Calculated properties

BaSrAsF(102) (P-1) by DFT (r2SCAN) (remark: about 0.9 eV less on a face of like energy) => semilocal ionisation energy 2.73 eV, semilocal electron affinity 0.99 eV
Na2PaBr6 (Pnnm) by r²SCAN+rVV10 (remark: the magnetic order is undecided) => largest atomic moment 0.97 μB, magnetisation 0.04 T, lead of parallel spins over the best other order 0.0 meV per magnetic atom
TiNbCN (P4/mmm), H(i) by DFT (r2SCAN) => change of the cell's net moment with one H atom added 0.00 μB
Sr2Bi2O5 (Pnma) by r²SCAN+rVV10 => volume 18.5 Å³ per atom
La2RuSi3 (P6/mmm) by DFT (r2SCAN) => volume 21.7 Å³ per atom
Hf2V3Re(0001) (P63/mmc) by DFT (r2SCAN) => surface energy 2.77 J/m²
Pb3W2Te7 (P1) by r²SCAN+rVV10 => mean surface energy of the equilibrium shape 0.31 J/m², share of the equilibrium shape on its main form of face 56 %, flatness of the equilibrium shape 2.42, elongation of the equilibrium shape 1.19, formation energy of a 5 nm particle -0.154 eV per atom
ThOsAlH2 (P63/mmc) by DFT (r2SCAN) => volume 13.7 Å³ per atom
Zn4GeS6(201) (Cc) by DFT (r2SCAN) => surface energy 0.35 J/m²
ReIr7 (Fm-3m) by DFT (r2SCAN) => energy of formation -0.06 eV per atom
ReAlSi (I4mm) by DFT (r2SCAN) => shear modulus 183 GPa, Young's modulus 432 GPa
LiCr2Mo3O12 (P-1) by hybrid DFT (HSE06) => energy of formation -2.07 eV per atom
CsCuHfS3 (Cmcm), (011) surface by DFT (r2SCAN) => surface energy 0.45 J/m²
Pb4Pt3Sn5O24(201) (P2) by DFT (r2SCAN) => ionization potential 6.92 eV
Cs3K3Ba4Ta2O12 (F222) by hybrid DFT (HSE06) => computed band gap 4.26 eV
Rb8Hg4InSn2VTe16 (P-42m) by r²SCAN+rVV10 => volume 35.4 Å³ per atom
Ag2Au4In3Ga3O12 (C2/m) by hybrid DFT (HSE06) => net moment 0.00 μB per atom
Nd6Dy9H4O15F11 (Cm) by DFT (r2SCAN) => bulk modulus 139 GPa
CrV2O4 (P1) by DFT (r2SCAN) => shear modulus 72 GPa, Young's modulus 187 GPa
In (P-6m2) by r²SCAN+rVV10 => energy of formation 0.02 eV per atom
Ca2LuTaO6 (Pc) by DFT (r2SCAN) => volume 12.9 Å³ per atom
TlBi2Te4 (R-3m) by rev-vdW-DF2 => energy of formation -0.19 eV per atom
CrB-type CaSi by DFT (r2SCAN) => net moment 0.00 μB per atom
Pd2AuHg (P4/mmm), (111) surface by DFT (r2SCAN) => surface energy 1.08 J/m²